Computed values

Calculations on the gas-phase dissociation Si(OMe)3(OAc) → Si(OMe)3 + OAc with ωB97M-V//ωB97X-D3(BJ) (remark: not checked against measurements) yield a bond dissociation energy at 0 K of 5.55 eV.
With B2GP-PLYP-D3(BJ)//ωB97X-D3(BJ), we obtain for the gas-phase dissociation InCl(OH) → InCl + OH (remark: not checked against measurements) a bond dissociation energy at 0 K of 1.55 eV.
With CCSD(T)//ωB97X-D3(BJ), we obtain for the vapor-phase elimination of atomic O from VOCl₂ to give VCl₂ (remark: not checked against measurements; some of this molecule's thresholds have a large triples correction) a bond dissociation energy at 0 K of 6.07 eV.
Calculations on the gas-phase dissociation Ti(OEt)2 → Ti(OEt) + OEt with r²SCAN-D4//ωB97X-D3(BJ) (remark: not checked against measurements; a ground state's spin is unsure; a structure keeps a stray imaginary mode) yield a bond dissociation energy at 0 K of 4.80 eV.
Calculations on the vapor-phase elimination of atomic Cl from HfFCl₂ to give HfFCl with ωB97M-V//ωB97X-D3(BJ) (remark: not checked against measurements) yield a bond dissociation energy at 0 K of 5.09 eV.
Calculations on the vapor-phase elimination of atomic F from HfFCl₃ to give HfCl₃ with ωB97M-V//ωB97X-D3(BJ) (remark: not checked against measurements) yield a bond dissociation energy at 0 K of 6.85 eV.
Calculations on the gas-phase dissociation Pt(CO)2(OH2) → Pt(CO)2 + H2O with PBE0-D3(BJ)//ωB97X-D3(BJ) (remark: not checked against measurements) yield a bond dissociation energy at 0 K of 0.13 eV.
Calculations on the gas-phase dissociation ZnMe(OPh) → ZnMe + OPh with ωB97M-V//ωB97X-D3(BJ) (remark: not checked against measurements) yield a bond dissociation energy at 0 K of 3.17 eV.
Calculations on the gas-phase dissociation TiCl2(OEt) → TiCl(OEt) + Cl with r²SCAN-D4//ωB97X-D3(BJ) (remark: not checked against measurements) yield a bond dissociation energy at 0 K of 4.89 eV.
With ωB97M-V//ωB97X-D3(BJ), we obtain for the vapor-phase elimination of atomic Cl from (SiCl₃)₂O to give SiCl₃OSiCl₂ (parent molecule: hexachlorodisiloxane) (remark: not checked against measurements) a bond dissociation energy at 0 K of 4.89 eV.
Calculations on the vapor-phase elimination of atomic O from CH₃OO to give OCH₃ (parent molecule: methylperoxyl radical) with ωB97M-V//ωB97X-D3(BJ) (remark: not checked against measurements) yield a bond dissociation energy at 0 K of 2.63 eV.
With r²SCAN-D4//ωB97X-D3(BJ), we obtain for the vapor-phase elimination of atomic H from HCO to give CO (remark: not checked against measurements) a bond dissociation energy at 0 K of 0.94 eV.